Sr3Ga2O6 (R-3c); r²SCAN+U; calculated density 4.66 g/cc; ΔE vs. competing phases 22 meV atom⁻¹
GdMgAu (P6̄2m); DFT (r2SCAN); calculated density 9.07 g/cc; ΔE vs. competing phases -50 meV atom⁻¹; cohesive energy of the solid 3.74 eV atom⁻¹; electronic DOS g(EF) 0.71 per eV per atom